{"formula": "ScNbB₄ (scandium niobium boride)", "sg": "Immm, orthorhombic", "xc": "phonons alone in r2SCAN, at 300 K", "electron λ_mfp (300 K, r2SCAN) [nm]": 27.9}
{"formula": "KCu₂Te₂ (potassium copper telluride)", "sg": "I4/mmm, tetragonal", "xc": "phonons alone in r2SCAN, at 300 K", "electron λ_mfp (300 K, r2SCAN) [nm]": 8.4}
{"formula": "Hf₂O₃ (hafnium oxide)", "sg": "P-4m2, tetragonal", "xc": "phonons alone in r2SCAN, at 300 K", "electron λ_mfp (300 K, r2SCAN) [nm]": 4.1}
{"formula": "ZnAl₆Si₂ (zinc aluminum silicide)", "sg": "C2/m, monoclinic", "xc": "phonons alone in r2SCAN, at 300 K", "electron λ_mfp (300 K, r2SCAN) [nm]": 9.3}
{"formula": "ScHfB4", "sg": "C2/m", "xc": "phonons alone in r2SCAN, at 300 K", "electron λ_mfp (300 K, r2SCAN) [nm]": 17.4}
{"formula": "ErHgSn", "sg": "P63/mmc", "xc": "phonons alone in r2SCAN, at 300 K", "electron λ_mfp (300 K, r2SCAN) [nm]": 17.0}
{"formula": "Ni₃PtSi₄ (nickel platinum silicide)", "sg": "P2₁/m, monoclinic", "xc": "phonons alone in r2SCAN, at 300 K", "electron λ_mfp (300 K, r2SCAN) [nm]": 9.5}
{"formula": "SrCuSi (strontium copper silicide)", "sg": "P6₃/mmc, hexagonal", "xc": "phonons alone in r2SCAN, at 300 K", "electron λ_mfp (300 K, r2SCAN) [nm]": 7.1}
{"formula": "PmMgGe (promethium magnesium germanide)", "sg": "I4/mmm, tetragonal", "xc": "phonons alone in r2SCAN, at 300 K", "electron λ_mfp (300 K, r2SCAN) [nm]": 6.3}
{"formula": "Er₃MgHg₄ intermetallic", "sg": "Im-3m, cubic", "xc": "phonons alone in r2SCAN, at 300 K", "electron λ_mfp (300 K, r2SCAN) [nm]": 8.4}
{"formula": "MoTc2Si", "sg": "P4/mmm", "xc": "phonons alone in r2SCAN, at 300 K", "electron λ_mfp (300 K, r2SCAN) [nm]": 4.7}
{"formula": "Zr3RuOs2", "sg": "P-3m1", "xc": "phonons alone in r2SCAN, at 300 K", "electron λ_mfp (300 K, r2SCAN) [nm]": 47.1}
{"formula": "CoNi3Be5", "sg": "P3m1", "xc": "phonons alone in r2SCAN, at 300 K", "electron λ_mfp (300 K, r2SCAN) [nm]": 14.3}
{"formula": "Li2Rh3As", "sg": "P4/nmm", "xc": "phonons alone in r2SCAN, at 300 K", "electron λ_mfp (300 K, r2SCAN) [nm]": 14.2}
{"formula": "Dy₂InGe₂ (dysprosium indium germanide)", "sg": "P4/mbm, tetragonal", "xc": "phonons alone in r2SCAN, at 300 K", "electron λ_mfp (300 K, r2SCAN) [nm]": 4.3}
{"formula": "ScZr2N3", "sg": "P63mc", "xc": "phonons alone in r2SCAN, at 300 K", "electron λ_mfp (300 K, r2SCAN) [nm]": 12.6}
{"formula": "RbPt6Cd6", "sg": "Immm", "xc": "phonons alone in r2SCAN, at 300 K", "electron λ_mfp (300 K, r2SCAN) [nm]": 8.4}
{"formula": "TiVB4", "sg": "P6/mmm", "xc": "phonons alone in r2SCAN, at 300 K", "electron λ_mfp (300 K, r2SCAN) [nm]": 12.3}
{"formula": "Hf₂Ti₄Os₅Hg intermetallic", "sg": "P4/mmm, tetragonal", "xc": "phonons alone in r2SCAN, at 300 K", "electron λ_mfp (300 K, r2SCAN) [nm]": 13.1}
{"formula": "TiVB2", "sg": "Pmma", "xc": "phonons alone in r2SCAN, at 300 K", "electron λ_mfp (300 K, r2SCAN) [nm]": 7.3}
{"formula": "LiCuSb (lithium copper antimonide)", "sg": "P6₃mc, hexagonal", "xc": "phonons alone in r2SCAN, at 300 K", "electron λ_mfp (300 K, r2SCAN) [nm]": 6.0}
{"formula": "HfZrC2", "sg": "R-3m", "xc": "phonons alone in r2SCAN, at 300 K", "electron λ_mfp (300 K, r2SCAN) [nm]": 22.0}
{"formula": "LuHfInN (lutetium hafnium indium nitride)", "sg": "P6₃mc, hexagonal", "xc": "phonons alone in r2SCAN, at 300 K", "electron λ_mfp (300 K, r2SCAN) [nm]": 15.9}
{"formula": "KNa2Au2", "sg": "P42/mnm", "xc": "phonons alone in r2SCAN, at 300 K", "electron λ_mfp (300 K, r2SCAN) [nm]": 13.8}
{"formula": "Hf3Ti2SnB8", "sg": "P-6m2", "xc": "phonons alone in r2SCAN, at 300 K", "electron λ_mfp (300 K, r2SCAN) [nm]": 25.9}
{"formula": "Ti₃Nb₂C₃N₂", "sg": "R-3m, rhombohedral", "xc": "phonons alone in r2SCAN, at 300 K", "electron λ_mfp (300 K, r2SCAN) [nm]": 3.9}
{"formula": "Ac₂Ag₃Al₅ intermetallic", "sg": "P4mm, tetragonal", "xc": "phonons alone in r2SCAN, at 300 K", "electron λ_mfp (300 K, r2SCAN) [nm]": 7.2}
{"formula": "Sm₂BiTe (samarium bismuth telluride)", "sg": "R-3m, rhombohedral", "xc": "phonons alone in r2SCAN, at 300 K", "electron λ_mfp (300 K, r2SCAN) [nm]": 7.1}
{"formula": "CsK₈Br (cesium potassium bromide)", "sg": "R3m, rhombohedral", "xc": "phonons alone in r2SCAN, at 300 K", "remark": "relaxed again to a volume 9% larger than its try's", "electron λ_mfp (300 K, r2SCAN) [nm]": 38.4}
{"formula": "K₂Pt₂Ge (potassium platinum germanide)", "sg": "C222₁, orthorhombic", "xc": "phonons alone in r2SCAN, at 300 K", "electron λ_mfp (300 K, r2SCAN) [nm]": 6.0}
{"formula": "Zr₇B₁₀S₂", "sg": "P-3m1, trigonal", "xc": "phonons alone in r2SCAN, at 300 K", "electron λ_mfp (300 K, r2SCAN) [nm]": 29.3}
{"formula": "V₃Mo₂Tc₃ intermetallic", "sg": "Pmmm, orthorhombic", "xc": "phonons alone in r2SCAN, at 300 K", "electron λ_mfp (300 K, r2SCAN) [nm]": 18.4}